Calculated properties

- amorphous SiO2 with 4.1 OH per nm², reaction OH* + Hacac → acac* + H2O (Hacac = acetylacetone (enol)), 1.45 nm² cell: optB88-vdW//r2SCAN+rVV10 (remark: r2SCAN+rVV10 missed its lab check on barriers; a higher saddle may lie on the way; one patch of a glass that a learned potential made; the slab has a lower form) energy barrier with respect to the adsorbed state 1.50 eV, energy of the transition state with respect to the separated reactants 0.18 eV